{"compound": "α-cristobalite SiO2(101) slab bearing 4.9 single silanols (≡Si-OH) per square nanometer of surface", "system": "band of the bend of CH bonded to two C and Zr (mixed with the rock of CH3 bonded to N; the 3rd highest in wavenumber of 6 such; 2 modes per cell) at the reacting site after the step O-SiMe3* + ZrCp(NMe2)3 → O-Zr(C5H5)(NMe2)2* + SiMe3(NMe2) (earlier: SiMe3(NMe2) binds at O-H and loses NMe2 as HNMe2), cell covering 1.6 square nanometres", "method": "r²SCAN+rVV10", "remark": "the product may have lower forms", "share of the assigned vibration in the band [%]": 51}